| Compound | Theory | Remark | Reaction energy (each species adsorbed separately) [eV] |
|---|---|---|---|
| surface reaction CH2C(O)CC(CH)O_ads → CH2C(O)CC(C)O_ads + H_ads on single-crystal Mo(110) | rev-vdW-DF2 | not checked against measurements | -0.36 |